DFT results

## free-standing (11-20)-cut membrane of corundum-structured Ga₂O₃ (R-3c) comprising 6 cationic layers, indexed on a 5.0 × 5.0 × 13.4 Å cell, with 4 H2O taken up on each face per 39 Å² cell
one-shot HSE06 on r²SCAN+rVV10 orbitals and geometries results
remark: the same calculation in r2SCAN+rVV10 missed its lab check
surface energy (mean of both faces, relative to the crystal and free H2O at 0 K): -0.34 J m⁻²
binding energy per adsorbed H₂O relative to the pristine film (negative for favorable binding): -1.063 eV

## substrate-free HfO₂ film 6 cation layers thick, cut parallel to the (101) plane of the tetragonal P42/nmc crystal, indexed on a 3.6 × 3.6 × 5.2 Å cell, 1×2 cell, bare
PBEsol on r²SCAN+rVV10 geometries results
remark: not checked against measurements; it may have no barrier to the lower form; only metastable
surface energy (mean of both faces): 1.22 J m⁻²
energy difference E − Em (m: bulk monoclinic P21/c phase): 419.5 meV per cation
abs(E_vac(top face) − E_vac(bottom face)): 0.00 eV

## a free-standing (010) film of 3 cation layers cut from monoclinic (P21/c) ZrO2, bare
PBEsol on r²SCAN+rVV10 geometries results
remark: not checked against measurements; it may have no barrier to the lower form; only metastable
surface energy (mean of both faces): 1.92 J m⁻²
energy difference E − Em (m: bulk monoclinic P21/c phase): 1071.0 meV per cation
abs(E_vac(top face) − E_vac(bottom face)): 0.00 eV

## free-standing (01-11) film of 6 cation layers cut from hexagonal (P-3m1) La2O3, indexed on a 3.9 × 3.9 × 6.1 Å cell, 2×1 cell, with 3 H2O taken up on each face per 55 Å² cell
LDA on r²SCAN+rVV10 geometries results
remark: the same calculation in r2SCAN+rVV10 missed its lab check
surface energy (mean of both faces, relative to the crystal and free H2O at 0 K): -0.50 J m⁻²
binding energy per adsorbed H₂O relative to the pristine film (negative for favorable binding): -1.546 eV